* rhombohedral In3Se (#166), (10-10) surface plane, thickness t = 3.4 Å: r2SCAN+D3(BJ) (remark: doubtful) density of states within about 0.2 eV of the Fermi level 0.327 states/eV per atom